When tetragonal ordered AlP0.25As0.5Sb0.25 (No. 111) is calculated with PBEsol, the hole effective mass m_h* harmonically averaged over directions is 0.239 mₑ, the Voigt–Reuss–Hill shear modulus is 37.33 GPa, the VRH Young's modulus is 95.02 GPa, the stiffness matrix element C11 is 103.6 GPa and the stiffness matrix element C12 is 52.48 GPa.